Crystal; Space group; Case; Method; Calculated band gap [eV]
hexagonal MoCo3B2; P6/mmm; constrained to the NbCo3B2 lattice; DFT-HSE06; 0.0